DFT results

HSE06 on r2SCAN geometries run on amorphous ternary oxide containing gallium and zinc in a mole ratio of 2 to 1, O atom (bonded to 2 Ga and 1 Zn; 3.77 Å from the defect) at interstitial H (charge -1; as a hydroxyl; nearest metals Zn at 2.3 Å, Ga at 2.4 Å, Ga at 2.5 Å, Zn at 2.6 Å and Ga at 3.3 Å) (remark: such values missed their lab check; a learned potential made the glass; it may ionize in a larger cell; metals trap two of the electrons) finished: electric quadrupole coupling constant C_Q of the O-17 nucleus = 5.18 MHz
RPBE//rev-vdW-DF2 run on Rh(100): BHOC(CF3)(CHC(CF3)(O))* -> BOC(CF3)(CHC(CF3)(O))* + H* (remark: not checked against measurements) finished: energy change of the surface reaction, each species adsorbed on its own = -0.80 eV
RPBE//r2SCAN+rVV10 run on (110)-oriented InP with a clean surface, etch step SOCl2(g) → 2 Cl (each on 1 In) + SO (on 1 In and 1 P) (SOCl2 breaking its S-Cl bond), in-plane supercell area: 1.47 nm2 (remark: not checked against measurements) finished: adsorption energy of the unreacted molecule (negative = exothermic) = 0.23 eV, energy of the product relative to the separated reactants = -1.27 eV
harmonic transition-state theory on RPBE//rev-vdW-DF2 run on the reaction Ir(CH2CHCH2)(CO)3* → Ir(CO)3* + CH2CHCH2* on Ir(111) precovered with 3.1 CH2CHCH2 per nm², 1.61 nm² cell (remark: a bond is so stretched that an adsorbate may be little more than its pieces; a ligand is bound by another atom than usual; the barrier may be far too high, as the path may not begin at the reactant's lowest pose; may be too fast, as any rise to the separated fragments isn't counted; the reactant is unbound in this method, so this means little) finished: log₁₀ of the forward rate constant k_f (s⁻¹) at 200 °C = 6.7, log₁₀ of the forward rate constant k_f (s⁻¹) at 300 °C = 7.9, log₁₀ of the forward rate constant k_f (s⁻¹) at 400 °C = 8.8
HSE run on InAlP2 [P-4m2], Sb on In's site finished: r_min(Sb–P), charge state q = +2 = 2.50 Å, displacement of Sb from the lattice site in charge state +2 = 0.02 Å, r_min(Sb–P), charge state q = +1 = 2.59 Å, displacement of Sb from the lattice site in charge state +1 = 0.01 Å, r_min(Sb–P), charge state q = 0 = 2.65 Å, displacement of Sb from the lattice site in charge state 0 = 0.03 Å
r2SCAN+rVV10 run on a shorted capacitor of wurtzite ZnO (0001) between Hf-ended HfN(111) electrodes, 8 cation planes thick, rock-salt HfN strained to fit the film, single domain, planes counted from the interface that the polarization points away from (remark: not checked against measurements; an interface reacted) finished: electronic density of states D(E_F) in cation layer 7 = 0.047 per eV per cation, electronic density of states D(E_F) in cation layer 8 = 0.18 per eV per cation
r2SCAN+rVV10 + transition-state theory with a kT/h prefactor run on V_O near the Al2SiO5/GaN(0001) interface, 2.4 Å into the amorphous Al2SiO5 from interface 1, the Ga face, (0001), of GaN against Al2SiO5, total charge 0, reaction: Si-Si + H2 → Si-H + H-Si (remark: one path at one site in one model; the reactants have a lower arrangement; not checked against measurements) finished: lg(k_f/s⁻¹), ZPE-corrected, at 125 °C = 7.9, lg(k_f/s⁻¹), ZPE-corrected, at 400 °C = 10.2
optB88-vdW//rev-vdW-DF2 run on reaction 5 MoCl5(g) + 3 SiCl4(g) + 37/2 H2(g) → Mo5Si3(s) + 37 HCl(g) (remark: this method missed its lab check, putting depositions too far uphill) finished: E_elec(products) − E_elec(reactants) = 11.90 eV, free energy change of the reaction at 200 °C, 1 bar of each gas = 4.50 eV, free energy change of the reaction at 300 °C, 1 bar of each gas = 2.95 eV, free energy change of the reaction at 400 °C, 1 bar of each gas = 1.42 eV
B3LYP-D4/C-PCM with no outer waters run on [Ba(C6H4O2)(OH)(H2O)6]⁻ anion in water, distorted capped square antiprismatic, singlet, ligand bound by 2 phenolic O; ligand, in any protonation state: catecholate finished: O–H bond length of the H with the most positive partial charge = 0.970 Å, zero-point energy (ZPE) = 620.3 kJ mol⁻¹, coordination number of Ba = 9
HSE run on zircon-type ZrSiO4, germanium interstitial, in the lowest-lying minimum on its diffusion path (remark: depends on the cell's size; a rival form or path lies close; not checked against measurements) finished: defect relaxation volume in charge state +4 at E_F = E_VBM = 16.5 Å3, defect relaxation volume in charge state +4 at E_F = E_CBM = 34.1 Å3
r2SCAN with semicore states run on amorphous ternary oxide containing indium and zinc in a mole ratio of 1 to 5, O atom (bonded to 4 Zn at 1.97 to 2.04 Å), no defects, quench #4 (remark: such values missed their lab check; a learned potential made the glass) finished: electric quadrupole coupling constant C_Q of the O-17 nucleus = 3.29 MHz
r2SCAN+rVV10//rev-vdW-DF2 run on adsorbed NbF5 on Si-terminated NbSi2(10-12) carrying 7.8 pre-adsorbed Cl per nm², periodic surface cell of 1.53 square nanometres (remark: the same calculation in rev-vdW-DF2 missed its lab check on clean surfaces; the surface itself rearranges; the layer rearranges into a lower form than its reference; the layer has a lower arrangement that the search missed) finished: adsorbate binding energy (negative = attractive) = -0.60 eV